DFT results

DFT (r2SCAN) gives CuIrO2 (R-3m) a ΔE_f of -0.56 eV per atom.

r2SCAN+rVV10 predicts that the (021) surface of Ni3B (Pnma) (no spin) has a γ_surf of 2.92 J/m2.

DFT (r2SCAN) predicts that Li4Sc3Zr7Ir8Cu3Sn6Sb4 (Cm) has a r2SCAN-calculated ε_inf of 17.99.

hybrid DFT (HSE06) gives GeHgLi2Se4 (Pna2_1) a calculated lowest direct bandgap of 2.28 eV and a calculated band gap with SOC of 2.15 eV. When GeHgLi2Se4 (orthorhombic, Pmn21) is measured, the band gap is 2.27 eV.

DFT (r2SCAN) gives the (023) surface of TaMnAl (Cmcm) a γ_surf of 2.43 J/m2.

DFT (r2SCAN) gives Ge4K3NaO6 (R3) a hydrogenic acceptor binding energy of 62.4 meV, an a_B* of a hydrogen-like acceptor of 11.9 Å and a total (electronic + ionic) dielectric constant ε_0 for screening of a point charge of 9.8.

r2SCAN+rVV10 gives the (011) surface of TiVO4 (Pmma) a valence band maximum below the vacuum level of 5.32 eV.

DFT (r2SCAN) gives CePd3S4 (Pm-3n) a ΔE_f of -1.10 eV per atom.

DFT (r2SCAN) predicts that MgNTi2 (P-3m1) has a ρ_calc of 3.81 g/cm3, a formation energy with respect to competing phases of 85 meV per atom, a cohesive energy E_c of 4.97 eV per atom and a N(E_F) of 0.47 per eV per atom.

hybrid DFT (HSE06) gives O3RaSn (P6_3/mmc) a calculated lowest direct bandgap of 3.10 eV.

DFT (r2SCAN) predicts that AgH3Zr2 (P4/mmm) has a ρ_calc of 6.98 g/cm3, a formation energy with respect to competing phases of 27 meV per atom, a cohesive energy E_c of 4.01 eV per atom and a N(E_F) of 0.34 per eV per atom.

DFT (r2SCAN) gives Ba3Y2Zr2Si16N28 (P3m1) a bulk modulus B of 196 GPa.

hybrid DFT (HSE06) predicts that Ba3O6Ru (P2_1/c) has a calculated lowest direct bandgap of 1.36 eV and a calculated band gap with SOC of 1.32 eV.

DFT (r2SCAN) gives Au2B2NaPt6Y (P6/mmm) a ΔE_f of -0.65 eV per atom.

HSE06+D3 gives AlTe (P-6m2) a mean atomic volume of 29.4 Å3/atom.

r2SCAN+rVV10 gives monoclinic Cl2Zn a ΔE_f of -1.42 eV per atom. Experiment gives Cl2Zn (tetragonal) a formation enthalpy of -415.1 kJ/mol (298 K).

hybrid DFT (HSE06) predicts that Cu16S5Se3 (P1) has a calculated lowest direct bandgap of 1.05 eV.

r2SCAN+rVV10 predicts that Ga3SbAs2 (Imm2) has a magnetic moment of 0.00 Bohr magnetons per atom.

rev-vdW-DF2 predicts that CuLiRb2SSe (Pmm2) has a ρ_calc of 4.12 g/cm3 and a formation energy with respect to competing phases of 69 meV per atom.

DFT (r2SCAN) predicts that Ni8Si8HTe8 (R3m) has a ΔE_f of -0.12 eV per atom.

DFT-LDA gives the (120) B4Nb3Re2Ti surface (Amm2) a γ_surf of 3.86 J/m2.

DFT (r2SCAN) predicts that the (101) Ni2RhSb3Y3 surface (Pnma) (NSP calculation) has a γ_surf of 1.06 J/m2.

r2SCAN+rVV10 predicts that CdAs2O6 (P-31m) has a rigidity modulus of 72 GPa and an E of 188 GPa.

G0W0 from r2SCAN predicts that Au3S3Sb (R3c) (start: r²SCAN) has a smallest vertical quasi-particle gap at the G₀W₀ level with an r²SCAN reference of 2.46 eV and a minimum direct gap minus fundamental gap from G0W0 on top of r2SCAN of 0.30 eV.